{"formula": "BiNb2O7", "sg": "P2", "xc": "r2SCAN+rVV10", "density [g/cm³]": 6.21, "energy above competing phases [meV/atom]": 60, "cohesive energy [eV/atom]": 5.98}
{"formula": "La₂Mg₃Ge₃", "sg": "Pnma, #62", "xc": "r²SCAN", "density [g/cm³]": 4.68, "energy above competing phases [meV/atom]": 2, "cohesive energy [eV/atom]": 3.78, "states at Fermi level [per eV per atom]": 0.03}
{"formula": "Na₂GeIrO₆", "sg": "P2₁/c, #14", "xc": "r²SCAN", "magnetic moment [μB/atom]": 0.00}
{"formula": "La₂PtO₅", "sg": "P2₁/c, #14", "xc": "r²SCAN", "density [g/cm³]": 8.49, "energy above competing phases [meV/atom]": 14, "cohesive energy [eV/atom]": 6.07}